We ran HSE06 on the manganese-zinc pair (Mn$_{\mathrm{Ga}}$–Zn$_{\mathrm{Ga}}$) in wurtzite GaN (charge +1, spin 1, about Cs symmetry, nucleus: Ga with 4 N at 1.93 to 2.03 Å, 3.2 Å from the atom with the most spin) (remark: the isotropic part lacks core polarization) and found that its Fermi contact term for ⁶⁹Ga is 24.0 MHz and its dipolar hyperfine coupling T(⁶⁹Ga) (A∥ = A$_{iso}$ + 2T) is 1.54 MHz.